* amorphous In-Zn oxide (In:Zn = 2:1), 24 Zn atoms, defect-free, quenched sample 6: r2SCAN (remark: not checked against measurements; a learned potential made the glass) average initial-state chemical shift in Zn 1s binding energy for the 19 sites that are 4-fold coordinated by oxygen, referenced to the mean over all zinc sites 0.06 eV, average initial-state chemical shift in Zn 1s binding energy for the 4 sites that are 5-fold coordinated by oxygen, referenced to the mean over all zinc sites -0.45 eV